{"compound": "CdZnCa4As4", "space_group": "Cm", "method": "SevenNet-0 (machine-learned potential)", "shear modulus (VRH average) [GPa]": 18.24, "Hill Young's modulus EH [GPa]": 47.82, "largest normal-mode wavenumber at the simulation cell's Brillouin-zone center [cm⁻¹]": 195.7, "mixing enthalpy with respect to Cmc21 Ca2CdAs2 and Cmc21 Ca2ZnAs2 [meV per atom]": 3.507, "isotropic Poisson ratio (VRH)": 0.311, "longitudinal sound velocity vl (polycrystalline) [km s⁻¹]": 3.973}